cubic trimolybdenum silicide (space group Pm-3n), dissolved Pd, chemical potentials bounded by the elemental phases or spontaneous vacancy formation, competing compounds not considered | RPBE on r²SCAN geometries (remark: not checked against measurements) | equilibrium E_a for interstitial diffusion from the ground-state site, Mo-rich: 6.72 eV | equilibrium E_a for interstitial diffusion from the ground-state site, Si-rich: 5.95 eV
(101) surface of α-cristobalite SiO2 with 4.9 Q³ silanols/nm², band of the symmetric C-H stretch of CH3 bonded to N (one mode per cell) at the reacting site before the step O-Hf(NEtMe)(OH)2* + H2O → O-Hf(OH)3* + HNEtMe (earlier: Hf(NEtMe)4 binds at O-H and loses NEtMe as HNEtMe, then H2O replaces the grafted group's NEtMe with OH, releasing HNEtMe (twice)), 1.6 nm² per periodic cell | rev-vdW-DF2 (remark: such values missed their lab check in r2SCAN+rVV10) | harmonic frequency: 2874 cm^-1
the reaction SiN(CH3)2* → N(CH3)2* + Si* on Ru/Si-terminated CsCl-type RuSi(110) precovered with 6.2 C per nm², 0.97 nm² cell | rev-vdW-DF2 (remark: the saddle has no imaginary mode on a rigid slab; the surface itself rearranges; the layer rearranges into a higher form than its reference, and a lower one may exist; may include a further rebuilding of the surface; the barrier may be too low, as DFT didn't follow the whole path; the saddle is mainly another motion than the bond's breaking) | breaking N-Si bond distance at the TS: 3.48 Å | net adsorbate charge at the transition state from Bader analysis: -0.43 e | ZPE difference between transition state and initial state: -0.02 eV
ZrO2 (polar orthorhombic, No. 29) doped with La on 6.25% of cation sites and Cl on 3.12% of anion sites, zero stress, one Zr30La2O62Cl2 special quasirandom structure (SQS) | HSE06 on r²SCAN+rVV10 geometries (remark: not checked against measurements) | calculated energy gap (counting any defect levels): 5.3 eV